| compound | method | excess energy over the binary phases [meV atom⁻¹] |
|---|---|---|
| 10 µm, 2×10¹⁵ cm⁻³ doped 2H-BP drift layer | PBEsol | 7.2 |